First-principles data

Li10N3Br (P-6m2) by r²SCAN → mean Bader atomic volume of lithium 3.7 Å³, mean Bader atomic volume of nitrogen 33.2 Å³, mean Bader atomic volume of bromine 43.5 Å³